Computed values

Crystal, System, Theory, Remark, Result
substitutional Se at the Σ5(310)[001] symmetric tilt grain boundary in fcc Cu, "one selenium atom for every 0.20 nm² of grain boundary, elongated normal to it at 0 K with transverse dimensions constrained, 40-site bicrystal of least width 3.6 Å, boundaries separated by 12 Å, strain based on the clean bicrystal's length, positive values tensile", RPBE, -, normal stress under 0% tensile strain -3.2 GPa; normal stress under 3% tensile strain 1.2 GPa; normal stress under 6% tensile strain 4.7 GPa; normal stress under 9% tensile strain 7.2 GPa; normal stress under 12% tensile strain 8.2 GPa
Σ3 (111)[1-10] symmetric tilt grain boundary in bcc W, "0 K tensile test normal to the GB at fixed cross section, bicrystal model with 30 sites, 4.5 Å smallest width and 14 Å GB spacing, plane waves up to 520 eV, elongation relative to the clean bicrystal, tension positive", RPBE, -, normal stress under 18% tensile strain 38.9 GPa; normal stress under 21% tensile strain 41.2 GPa; normal stress under 22.5% tensile strain 41.9 GPa; normal stress under 23.25% tensile strain 42.2 GPa
Σ3 (112)[1-10] symmetric tilt grain boundary in bcc Mo, "0 K tensile test normal to the GB at fixed cross section, bicrystal model with 20 sites, 2.7 Å smallest width and 13 Å GB spacing, plane waves up to 450 eV, elongation relative to the clean bicrystal, tension positive", PBEsol, not fully relaxed, normal stress under 23.25% tensile strain 28.5 GPa; normal stress under 24% tensile strain 23.7 GPa
the Σ5 (210)[001] symmetric tilt grain boundary in fcc Al, "pulled along its normal at 0 K with the lateral lattice held, 32-site bicrystal 4.0 Å across at its narrowest with boundaries 15 Å apart, 450 eV cutoff, strain counted from the clean bicrystal's length, tension positive", PBEsol, -, normal stress under 18% tensile strain 9.8 GPa; normal stress under 21% tensile strain 10.2 GPa; normal stress under 24% tensile strain 10.8 GPa; normal stress under 27% tensile strain 11.0 GPa
Σ3 (111)[1-10] symmetric tilt grain boundary in fcc Rh, "0 K tensile test normal to the GB at fixed cross section, bicrystal model with 12 sites, 2.7 Å smallest width and 13 Å GB spacing, plane waves up to 450 eV, elongation relative to the clean bicrystal, tension positive", PBEsol, not fully relaxed, normal stress under 15.75% tensile strain 27.4 GPa; normal stress under 16.5% tensile strain 28.6 GPa; normal stress under 18% tensile strain 22.7 GPa
the Σ5 (210)[001] symmetric tilt grain boundary in fcc Ir, "pulled along its normal at 0 K with the lateral lattice held, 30-site bicrystal 3.9 Å across at its narrowest with boundaries 13 Å apart, 450 eV cutoff, strain counted from the clean bicrystal's length, tension positive", RPBE, -, normal stress under 0% tensile strain 0.1 GPa; normal stress under 3% tensile strain 13.8 GPa; normal stress under 6% tensile strain 23.1 GPa
Zr substituting for Al at the Σ9 (221)[1-10] symmetric tilt grain boundary in CsCl-type NiAl, "one zirconium atom for every 0.25 nm² of grain boundary, elongated normal to it at 0 K with transverse dimensions constrained, 56-site bicrystal of least width 4.0 Å, boundaries separated by 14 Å, strain based on the clean bicrystal's length, positive values tensile", PBEsol, a lower structure of the boundary may exist, normal stress under 18% tensile strain 20.2 GPa; normal stress under 21% tensile strain 21.1 GPa; normal stress under 24% tensile strain 21.9 GPa; normal stress under 24.75% tensile strain 22.0 GPa